First-principles data

formula & case & method & mean O-Cu bond length to the surface [Å] & average Bader charge on each molecule's largest adsorbed fragment [e] & Δμ per cell vs. the uninhibited surface (positive for positive end outward) [e Å] \\
\hline
bare Cu(111) & inhibitor layer of methanesulfonic acid (bound by MeSO3H → CH3SO3* + ½ H2), 1.48 nm² cell, 0.7 molecules per nm² & r2SCAN+rVV10 & 2.09 & -0.71 & 0.56 \\